Calculated properties

1. YMg₁₄Hf (space group Amm2): r2SCAN Mg–Mg nearest-neighbor distance 3.13 angstrom, nearest-neighbour bond length d(Mg–Hf) 3.15 angstrom, nearest-neighbour bond length d(Y–Hf) 3.21 angstrom
2. Tl4CrPu3S8 (space group R-3m): r2SCAN+rVV10 V/N 25.2 Å³/atom
3. Y₂Au₂Sn (space group P4/mbm): r2SCAN (remark: metallic, and in good metals electrons carry most of the heat) Pugh's ratio B/G 2.35, v_l 3.81 km/s, S-wave velocity V_S 1.98 km/s, average speed of sound 2.22 km/s, θ_D 231 K, κ_ph,min 0.53 W/(m·K)
4. Ag4Ga2Al3 (space group P3m1): r2SCAN n(Al 3p) per atom summed over filled states 2.2, centroid of the occupied Al 3p PDOS (E_F = 0) -4.32 eV
5. Ag₃TiF₈ (space group C222): r2SCAN n(Ag 4d) per atom summed over filled states 9.7, centroid of the occupied Ag 4d PDOS (E_F = 0) -1.81 eV, n(Ti 3d) per atom summed over filled states 1.7, centroid of the occupied Ti 3d PDOS (E_F = 0) -5.60 eV, n(F 2p) per atom summed over filled states 5.6, centroid of the occupied F 2p PDOS (E_F = 0) -4.38 eV
6. BaMoOF4 (space group Pbcm): r2SCAN+U effective mass of electrons along the crystallographic c axis 1.2 m_e, electron effective mass along a 40 m_e
7. Sb₂(HPO₃)₃ (space group P1̄): r2SCAN Pugh's ratio B/G 1.52, v_l 3.30 km/s, S-wave velocity V_S 1.95 km/s, average speed of sound 2.17 km/s, θ_D 266 K, κ_ph,min 0.68 W/(m·K)
8. Ti₅NbRh₄ (space group P4/mmm): r2SCAN Ti 3d partial density of states at the Fermi level per eV per Ti atom 1.04, Nb 4d partial density of states at the Fermi level per eV per Nb atom 0.91, Rh 4d partial density of states at the Fermi level per eV per Rh atom 0.58